SrAl12O19 (P63/mmc): theory against experiment

### Band gap
| source | value | notes |
|---|---|---|
| an optimally tuned hybrid with spin-orbit coupling | 8.19 eV | calculated |
| r²SCAN+rVV10 | 5.53 eV | calculated |
| HSE06 hybrid DFT | 6.55 eV | calculated |
| DD-r²SCANH with spin-orbit coupling | 8.50 eV | calculated |
| r2SCAN meta-GGA | 5.56 eV | calculated |
| experiment | 7.6 eV | magnetoplumbite, approximate |